At the r2SCAN+U+rVV10 level, Br5CsK2Mn in I4/mcm, no. 140 shows an in-plane (ab) hole effective mass of 6.2 m0 and a hole mass parallel to the c-axis of 2.3 m0.
At the r2SCAN+U level, Ag3CoF6 in P21/c, no. 14 shows a hole mass mh at 15 degrees from [101] of 10 m0, a hole mass mh at 16 degrees from [10−1] of 16 m0 and a hole eff. mass (b direction) of 17 m0.
At the r²SCAN level, Ag2O4S in I-42m, no. 121 shows an in-plane (ab) hole effective mass of 0.88 m0 and a hole mass parallel to the c-axis of 2.3 m0.
At the r2SCAN+rVV10 level, AlAsGa2Se3 in Cm, no. 8 shows a hole eff. mass (b direction) of 0.31 m0, a mh* (2° from a) of 2.4 m0 and a mh at 2° to the (001) plane normal of 10 m0.